Calculated properties

| Compound | Functional | Remark | Result |
|---|---|---|---|
| Br_Si defect 3.8 Å beneath the Co/Si-terminated (110) surface of CoSi2 | r2SCAN+rVV10 on rescaled rev-vdW-DF2 geometries | the same calculation in rev-vdW-DF2 missed its lab check on pure metals | substitution energy ΔE_sub (Br source: HBr gas minus 0.5 H2, Si sink: solid Si) 3.70 eV |
| Sc in place of one Si atom 2.5 Å below the Si-terminated tetragonal MoSi2(112) surface | r2SCAN+rVV10 on rescaled rev-vdW-DF2 geometries | the same calculation in rev-vdW-DF2 missed its lab check on pure metals | E_sub (Sc replacing Si, solid Sc and Si as references) 0.73 eV; segregation energy relative to the equivalent site 4.4 Å below the surface (negative if this site is favored) -0.17 eV |